a-SiO2 (4.1 OH/nm²), band of the bend of OH bonded to Si (mixed with the antisymmetric Si-O stretch of OH bonded to Si; the 2nd highest in wavenumber of 3 such; one mode per cell) at the reacting site after the step (O)2Hf(NEtMe)2* + H2O → (O)2Hf(NEtMe)(OH)* + HNEtMe (earlier: Hf(NEtMe)4 binds at O-H and loses NEtMe as HNEtMe, then the grafted group loses NEtMe as HNEtMe to another O-H), 1.5 nm² per periodic cell; rev-vdW-DF2 (remark: such values missed their lab check in r2SCAN+rVV10; one small patch, and a learned potential made the glass; the product may have lower forms); ν̃_harm 924 cm^-1